Compound	Symmetry	System	Method	Remark	Result
ZrCo3B	Pm-3m	-	DFT-LDA	-	formation enthalpy -0.5 eV/atom
rhombohedral ordered PbGeS0.5Te1.5	R3m	(0001) biaxial strain, ε = +2.4%	HSE	without LO-TO splitting	highest phonon wavenumber at q = 0 (without LO–TO splitting) 195 cm^-1
orthorhombic Cs2 Se3 Ti1	Cmcm	-	MACE-MPA-0+D3(BJ) (machine-learned potential)	-	min. optical phonon freq. at Γ (imag. as negative) 26.16 cm^-1
BaMgTe2	Cmcm	-	GGA-PBEsol	-	formation enthalpy -1.3 eV/atom
orthorhombic trifluorosilane	Cmc21	under an applied pressure of 4.5 GPa	HSE06+D3	-	largest H–ligand distance in the first coordination shell 1.443 Å; change in cell volume -28.29 %
NbRhAl2	P4/mmm	-	rev-vdW-DF2	-	min. optical phonon freq. at Γ (imag. as negative) 135.5 cm^-1
antiperovskite La3InO	-	-	SevenNet-l3i5 (machine-learned potential)	-	incompressibility 64 GPa
trigonal Ba1 O6 Rh1 Sb1	P312	-	HISS	-	average volume per atom 15 Å3/atom